GaAlBP3 [Imm2] / PBEsol (remark: doubtful) / relative permittivity εr (electronic contribution, averaged over directions) 10.33 / lattice thermal conductivity at 300 K, averaged over x, y and z 36.70 W/m·K / lattice thermal conductivity (κxx + κyy + κzz)/3 at 300 K with one isotope per element 37.91 W/m·K / mean long-wavelength refractive index 3.214
Ba1 Cu1 Sb1 [P-6m2] / LDA / stiffness matrix element C44 30.48 GPa / polycrystalline Poisson's ratio ν (Hill average) 0.255 / longitudinal sound speed in the polycrystalline material 3.889 km s⁻¹ / aggregate shear-wave velocity VS 2.232 km s⁻¹ / Debye temperature from elastic constants 245.6 K
Al3 Cu1 Rh2 [P4/mmm] / PBEsol / lowest ω_opt(Γ) (< 0 if imaginary) 113.1 cm-1 / phonon-limited basal-plane resistivity at 300 K 6.972 μΩ cm / 300 K lattice-scattering resistivity along c 6.255 μΩ cm / λ 0.161 / electron MFP at 300 K 32.79 nm
Fe2 Hf1 Mn2 Si4 Zr1 [C222], applied [010]–[001] shear of +3.6% / PBEsol / magnetic moment 0.59 μB/atom
rhombohedral antimony, biaxially strained by +1.5% in the (10-10) plane / r2SCAN+SOC / electronic density of states near the Fermi level (within about 0.2 eV) 0.060 states/eV per atom
As5 In7 Sb2 [I-4m2] / PBEsol / lowest ω_opt(Γ) (< 0 if imaginary) 29.59 cm-1 / lattice thermal conductivity at 300 K, averaged over x, y and z 8.868 W/m·K / κL (⊥ c, 300 K) 10.14 W/m·K / lattice thermal conductivity (κxx + κyy + κzz)/3 at 300 K with one isotope per element 8.885 W/m·K
In1 Mg1 Zn1 [F-43m] / rMS-RPBEl / calculated energy band gap 0.00 eV
Ca1 La1 [R-3m] / r2SCAN / V/N 39.9 Å^3/atom